When the removal of one surface atom as Mo(g) on Mo(110), with half a layer of O in threefold hollows (2×1) (surface unit cell of 1.12 nm²) is calculated with r2SCAN+rVV10 (remark: not checked against measurements; an upper bound), the energy required for removal at the least strongly held site found, any ligands being taken from the surface is 7.58 eV.
We ran r2SCAN+rVV10 on the etch step (*Ge)SiI3 + HF(g) + H2O(g) → *GeH + H2O(g) + SiI3F(g) (HF breaking the last Si-Ge back bond, with H2O as the proton's relay) on Ge(111), with one H on each top Ge atom (1.25 nm² cell) and found that its d(Ge–H) of the new bond in the product is 1.54 Å.
When cobalt in an interstitial position in sapphire (alumina) (spin state with total moment 0 μB for defect charge -1 and 1 μB for defect charge -2) is calculated with HSE06, the (−/2−) CTL above the VBM is 7.80 eV and the (−/2−) CTL below the CBM is 0.31 eV.
We ran ωB97M-V//ωB97X-D3(BJ) on F⁺ elimination from WF5(NH2)⁺ in vacuum to yield WF4(NH2) (remark: not checked against measurements) and found that its energy of dissociation at 0 K is 11.42 eV.
When an O atom (neighbours Zn at 2.09 Å (which has 4 O), In at 2.28 Å (6 O), In at 2.30 Å (6 O), In at 2.40 Å (5 O), In at 2.46 Å (5 O); H at 2.10 Å; 2.1 Å from the defect) with the most spin in its sphere at interstitial H (charge 0; as H on metal; nearest metals Zn at 1.8 Å, In at 2.2 Å, In at 3.0 Å, Zn at 3.1 Å and Zn at 3.3 Å) in underdense amorphous InGaZnO4 of density 5.53 g/cm³ is calculated with r²SCAN (remark: a learned potential made the glass; the structure isn't a minimum in HSE06; this form is never the stable one in HSE06), the spin-up minus spin-down s-electron count in the atomic PAW sphere is 0.009 electrons and the p-electron spin moment of the atom within its PAW sphere is 0.250 electrons.
We ran r2SCAN+rVV10 on a freestanding (001)-oriented nonpolar Pbcn ZrO2 thin film with a thickness of 4 cation layers (indexing cell: 5.0 × 5.6 × 5.2 Å, adsorbates: none) (remark: not checked against measurements; the Pbcn crystal isn't quite a minimum; the film left that phase as it relaxed, and what it became depends on the search; the k-mesh can miss a band edge) and found that its ionization energy averaged over both surfaces is 7.21 eV, its EA (average of both surfaces) is 2.74 eV and its theoretical bandgap (counting any surface states) is 4.5 eV.
We ran LC-ωPBE-D3(BJ)/SMD//B3LYP-D4 on the aqueous cleavage of the In-O bond of In(OH)2(H2O)-OZn(OH)(H2O)2 (a cluster model of an oxide of In, Ga, Zn or Sn, such as IGZO or ITO) by HCl (1 M pre-complexed etchant, +3 explicit H2O, new metal-ligand bond forms first) (remark: this method missed its lab check; includes the metal's uptake of water; the metal may hold too few waters; forms with a further bridge, which can be much lower, were left out) and found that its relative Gibbs energy of the post-reaction complex (25 °C, separated reactants as zero) is -56.7 kJ mol⁻¹.
We ran RPBE + transition-state theory with r2SCAN vibrations on the Al vacancy on Al/Pt-terminated fluorite PtAl2(110) (ideal cut) (remark: the same calculation in r2SCAN missed its lab check on pure metals' adatoms; this ideal face wouldn't be stable in equilibrium) and found that its log10 of the defect diffusivity perpendicular to [-110] in cm²/s at 300 °C is -7.8, its base-10 logarithm of the surface mass-transport coefficient δD in cm³ s⁻¹ across [-110] at 100 °C, stoichiometric material is -29.6, its base-10 logarithm of the surface mass-transport coefficient δD in cm³ s⁻¹ across [-110] at 300 °C, stoichiometric material is -22.5 and its base-10 logarithm of the surface mass-transport coefficient δD in cm³ s⁻¹ across [-110] at 400 °C, stoichiometric material is -20.5.
We ran B2GP-PLYP-D3(BJ)//ωB97X-D3(BJ) on the gas-phase electron-impact dissociative ionization e + WH2F4 → WHF4⁺ + H + 2e (remark: not checked against measurements) and found that its 0 K thermochemical limit for the reaction is 10.93 eV.
We ran HSE06 on r2SCAN geometries on an O atom (bonded to 1 In, 1 Ga and 1 Zn; to 1 In, 1 Ga and 2 Zn without the defect; 3.18 Å from the defect) at an O vacancy (charge 0; the missing O was bonded to 2 In and 1 Ga; nearest metals Ga at 1.6 Å, In at 1.7 Å, In at 2.2 Å, Zn at 2.7 Å and Ga at 2.7 Å) in amorphous oxide with a metal composition of In:Ga:Zn = 1:3:2 (remark: such values missed their lab check; a learned potential made the glass) and found that its C_Q(¹⁷O) is 4.76 MHz.
We ran r2SCAN+rVV10 on a T-phase (P42/nmc) Hf0.5Zr0.5O2 (100) film with 12 layers of metal ions and vacuum on both sides (indices defined for lattice constants 3.6, 3.6, 5.2 Å, hafnium and zirconium occupying alternate planes, nothing adsorbed) (remark: not checked against measurements; it may have no barrier to the lower form; only metastable) and found that its average cation Bader charge in cation layer 7 (counted from the surface with the higher vacuum level) is 2.68 e, its average cation Bader charge in cation layer 8 (counted from the surface with the higher vacuum level) is 2.67 e, its average cation Bader charge in cation layer 9 (counted from the surface with the higher vacuum level) is 2.68 e, its average cation Bader charge in cation layer 10 (counted from the surface with the higher vacuum level) is 2.65 e, its average cation Bader charge in cation layer 11 (counted from the surface with the higher vacuum level) is 2.64 e and its average cation Bader charge in cation layer 12 (counted from the surface with the higher vacuum level) is 2.61 e.
When the gas-phase conversion of PtCl2(CO)2 to Pt(SiH3)Cl(CO)2 via silylation by Si2H6 with release of SiH3Cl is calculated with ωB97X-D3(BJ), the distance between the newly bonded Pt and Si atoms in the first product is 2.36 Å, the Mayer bond index for the Pt-Si bond formed in the first product is 0.83, the partial atomic charge (Hirshfeld) on Pt in product 1 is 0.20 e, the newly formed Si–Cl bond distance in product 2 is 2.05 Å, the Mayer's bond order for the new silicon-chlorine bond in the second-listed product is 1.13 and the q(Si) (Hirshfeld, second product) is 0.34 e.
We ran r²SCAN on Ge/Ti co-substituted Pca2₁ Hf0.5Zr0.5O2 (Ge on 3.12% of cation sites, Ti on 3.12% of cation sites) (fully relaxed, one Hf15Zr15GeTiO64 special quasirandom structure (SQS), single-domain, x_1 along the long axis and x_3 along P, with P referenced to fluorite) (remark: not checked against measurements) and found that its elastic constant C11 is 287 GPa, its elastic constant C22 is 380 GPa, its elastic constant C33 is 384 GPa, its elastic constant C23 is 122 GPa, its elastic constant C13 is 78 GPa and its elastic constant C12 is 105 GPa.
When the fluorine-on-oxygen substitutional defect in amorphous indium-gallium-zinc oxide (In:Ga:Zn molar ratio of 1:3:6) (site: O, original coordination: 2 Ga (1.82, 1.83 Å) + 1 Zn (1.98 Å), Fermi level: CBM, reference states: ½F2 and ½O2) is calculated with DD-PBE0 (remark: a learned potential made the glass; not checked against measurements; one site in one model; the ion has left its site, so it's more like an interstitial near a neutral vacancy), the charged-state formation energy (q = -1) is -0.02 eV.
When fluorine hopping between interstitial positions in fluorite-type nickel disilicide (path: the lowest for long-range travel) is calculated with r²SCAN (remark: not checked against measurements), the activation energy for migration is 1.02 eV, the ΔVm (> 0 if the migration barrier rises under compression) is 6.9 Å3, the strain derivative of the migration barrier for biaxial strain in the (001) plane (tensile positive), minimum over orientations is -128 meV/%, the strain derivative of the migration barrier for biaxial strain in the (001) plane (tensile positive), maximum over orientations is 14 meV/%, the smallest signed change in migration barrier per unit tensile strain over all orientations, uniaxial stress along [100] is -46 meV/% and the largest (most positive) strain coefficient of the migration energy among orientations, under uniaxial tension along [100] is 37 meV/%.
We ran HSE06 on a missing silicon atom next to oxygen in an interstitial position in 4H-silicon carbide (space group P63mc) (4H polytype, charge -1, spin 1/2, on the hexagonal site of Si, about Cs symmetry, nucleus: O with 2 C at 1.51 Å, part of the defect, 2.38 Å from the atom with the most spin) and found that its atomic p spin population ρp (PAW sphere) is 0.029 electrons.
We ran ωB97M-V/C-PCM//B3LYP-D4 on the aqueous cleavage of the Sn-O bond of Sn(CH3)(OH)2-OSn(OH)2CH3 (a cluster model of a tin-oxo resist) by HO2⁻ (keeping its O-O bond) (3 additional explicit H₂O, etchant at 1 mol L⁻¹, path starting with binding of the new group at the metal center) (remark: this method missed its lab check; includes the metal's uptake of water; the metal may hold too few waters; forms with a further bridge, which can be much lower, were left out) and found that its free energy of the pre-reaction complex with respect to the isolated reactants at 25 °C is -53.5 kJ mol⁻¹, its free energy of the Sn–O bond-forming transition state TS1 relative to the isolated reactants at 25 °C is -38.9 kJ mol⁻¹, its ΔG(INT1) at 25 °C relative to separated reactants (scissile bond intact, incoming non-water ligand coordinated to the metal) is -53.3 kJ mol⁻¹, its TS2 free energy vs. free reactants (2 H transfers, 25 °C) is -35.1 kJ mol⁻¹, its ΔG(separated reactants → Int2) at 25 °C, with the bond still intact and a new ligand other than water on the metal is -67.8 kJ mol⁻¹ and its relative Gibbs energy of the post-reaction complex (25 °C, separated reactants as zero) is -42.4 kJ mol⁻¹.
We ran rev-vdW-DF2 on the band of the Si-N stretch of NH2 bonded to Si (mixed with the motion of the slab's own bonds; 3 modes per cell) at the reacting site before the step N-H* + MoO2Cl2 → N-MoO2Cl* + HCl on NH2/H-terminated Si(100)-(2×1) (one of each per dimer, all NH2 on the same side of the dimer row) (1.2 nm² supercell) and found that its intensity-weighted centroid of the harmonic frequencies is 784 cm-1.
We ran HSE06 on sulfur at the oxygen position in m-hafnium oxide (O site, CN = 3 (Hf), d_avg = 2.08 Å, M = 1 μB (q = +5), 0 μB (q = +4)) (remark: it has rearranged away from the named sites; one charge is never the lowest (negative U); the same atoms are lower as another defect; an unsure charge correction; the host also self-traps holes; such energies were too low in their lab check) and found that its vertical valence-band-to-defect transition energy, initial charge +5 is 1.68 eV.
We ran PBEsol on the fcc Ir(111)/bcc Nb(110)/fcc Ir(111) sandwich with 4 atomic layers of Nb (films in order from the bottom, supercell of 6/5/6 surface cells, strained ≤ 0.8% to match, close-packed rows of each film at 19° then 19° to those of the film below, no misorientation between the two leads) (remark: the same calculation in r2SCAN missed its lab check; an idealized interface) and found that its thermodynamic work of adhesion, Nb/upper Ir interface is 5.43 J/m².
We ran rev-vdW-DF2 with spin-orbit coupling on a 3-layer stack of BN in Ab Bc Ca stacking (stacking order: bottom → top, anions: uppercase, doping: symmetric dual gate, carrier temperature: 300 K, geometry: fixed) (remark: not checked against measurements) and found that its p_1/p_tot (layers numbered from the bottom) at hole doping p_tot = 0.3×10¹³ cm⁻² is 0.90, its p_2/p_tot (layers numbered from the bottom) at hole doping p_tot = 0.3×10¹³ cm⁻² is 0.09 and its p_3/p_tot (layers numbered from the bottom) at hole doping p_tot = 0.3×10¹³ cm⁻² is 0.01.
When the wet-etch reaction in which HF in water breaks the Si-Si bond of silicon modeled as a Si(OH)3-SiH3 cluster (1 further explicit water, etchant at 1 mol/L, an alternative to the lowest path found, associative path) is calculated with ωB97M-V/SMD//B3LYP-D4 (remark: this method missed its lab check), the activation free energy at 25 °C (largest rise from the reactants or any earlier minimum) is 98.1 kJ mol⁻¹.
We ran ωB97X-D3(BJ) on gaseous Rh(OH)2⁺ (singlet, cation of: dihydroxorhodium) (remark: a ground state's spin is unsure) and found that its zero-point energy EZP is 0.760 eV, its lowest harmonic vibrational frequency is 131 cm-1 and its highest harmonic vibrational frequency is 3718 cm-1.
We ran r²SCAN on sodium hopping between interstitial positions in sinoite (disilicon dinitride oxide) (path: the lowest for long-range travel along one line, charge +1) (remark: not checked against measurements) and found that its activation energy for migration under hydrostatic strain, volume change -1.5% is 0.573 eV, its activation energy for migration under hydrostatic strain, volume change +1.5% is 0.471 eV, its migration energy at -2% biaxial strain in the (001) plane is 0.630 eV, its migration energy at +2% biaxial strain in the (001) plane is 0.432 eV, its hopping barrier at ε = -1% under uniaxial stress σ ∥ [100] is 0.506 eV and its hopping barrier at ε = +1% under uniaxial stress σ ∥ [100] is 0.539 eV.
We ran binary-encounter-Bethe (BEB) theory on Hartree-Fock orbitals with an ωB97M-V threshold on gaseous Ti(NMe2)2(OH) (name: bis(dimethylamido)(hydroxo)titanium) (remark: not checked against measurements; Hartree-Fock's electronic state may differ from DFT's) and found that its σ_ion (total, electron impact, 50 eV) is 19.5 Å², its σ_ion (total, electron impact, 70 eV) is 20.9 Å², its σ_ion (total, electron impact, 100 eV) is 20.6 Å², its σ_ion (total, electron impact, 200 eV) is 16.7 Å², its σ_ion (total, electron impact, 500 eV) is 9.96 Å² and its σ_ion (total, electron impact, 1000 eV) is 6.08 Å².
We ran r2SCAN+rVV10 on a regular Si-O bond near the interface of SiO2 on Si0.75Ge0.25(001) strained to Si (0.6 Å into the Si0.75Ge0.25 from interface 1, total charge 0, reaction: Si-O + H2 → Si-H + H-O) (remark: one path at one site in one model; the reactants have a lower arrangement; not checked against measurements) and found that its ΔE‡ (forward) is 2.35 eV and its reaction energy, ΔE is 1.75 eV.
When hydrolysis of the Si–N bond in the silicon nitride cluster model Si(NHSiH3)(OH)2-NHSiH3 by water in aqueous solution (+3 explicit H2O, pure H2O, associative) is calculated with r2SCAN-D4/SMD//B3LYP-D4 (remark: this method missed its lab check; ωB97M-V's Si-N barriers are far below those from measured etch rates), the activation free energy at 25 °C (largest rise from the reactants or any earlier minimum) is 77.2 kJ mol⁻¹ and the log10 of the reaction rate per bond in 1/s from the Eyring equation for pure water at 25 °C is -0.7.
When acac(ads) + NH3(ads) → Hacac(ads) + NH2(ads) on Ni(111) (Hacac: acetylacetone (enol), acac: acetylacetonate) is calculated with optB88-vdW//rev-vdW-DF2 (remark: the same calculation in rev-vdW-DF2 missed its lab check), the ETS − EIS, with the reactants adsorbed separately as the initial state is 1.01 eV.
When a suspended 0.44 nm diameter [111]-oriented nanowire of ruthenium aluminide (space group Pm-3m) (6-atom Al3Ru3 repeat unit, axial transport at 300 K) is calculated with RPBE on rescaled r2SCAN geometries (remark: not checked against measurements), the ballistic conductance Gb is 1.98 G₀, the Sharvin conductance per unit cross section GSh/A is 0.969 ×10¹⁵ S/m², the ratio of ballistic conductance per cross-sectional area to that of the bulk is 0.717, the ratio of electrical conductivity to that of the bulk for a common constant relaxation time is 0.551 and the G↑/(G↑ + G↓) in the ballistic limit (↑ = majority spin) is 49 %.
When a single Cl atom adsorbed on the pristine β-Mo2N(001) surface is calculated with transition-state theory on RPBE with rev-vdW-DF2's prefactor (remark: the same calculation in r2SCAN+rVV10 missed its lab check on barriers; only a scale, as the barrier is under 3 kT), the surface-diffusion hop rate per path, second-lowest-barrier direction, 400 °C is 1.6e+11 s⁻¹.
We ran RPBE//rev-vdW-DF2 on adsorbed TiH(CH3)Cl2 on the Al-terminated γ-TiAl(110) surface (remark: the same calculation in rev-vdW-DF2 missed its lab check) and found that its ΔE_form (ref. Ti(s), CH4(g), HCl(g), H2(g)) is -2.99 eV.
When SiH adsorbate on the silicon-terminated (111) face of TiSi2 in the C54 structure is calculated with rev-vdW-DF2 (remark: this method missed its lab check), the E_f (vs. SiH4(g), H2(g)) is -0.17 eV.